DFT results

crystal	symmetry	case	method	result
Pb4CdTe5	I4/mmm	-	HSE	density 7.846 g/cm³; mean distance to the nearest neighbour 3.112 Å; lattice constant a 4.573 Å; lattice constant c 31.96 Å; mean distance from the Cd site to its 6 nearest neighbours 3.154 Å
SrMg2O3	Immm	lattice parameters set to BaMg2O3 values	DD-r2SCANH	calculated band gap 5.9 eV